Within HSE06 (partly with r2SCAN force constants) + T-matrix, interstitial Fe in ZnInGaO4 (space group R3m) (ordered model, charge +3, 5 unpaired electrons) (remark: not checked against measurements; the defect's scattering is probably a little low; a charged defect's resonance can depend on the cell's size; leaves out scattering by the defect's spin or reorientation; the real, disordered material conducts heat much less well) is found to have a lowest resonance frequency in phonon scattering from the phase shifts, including broad resonances of 1.7 THz.